Simulation summary

1. C16N8H48BrCl3 in P1: HSE06 hybrid DFT (remark: doubtful: it includes the strain energy of another functional's geometry) enthalpy of mixing ΔH_mix from the P21/c end members C₄N₂H₁₂Br and C₄N₂H₁₂Cl 0.112 meV atom⁻¹